{"formula": "InScO3", "sg": "R32", "xc": "PET-MAD-S 1.6+D3(BJ) (machine-learned potential)", "bulk modulus [GPa]": 183}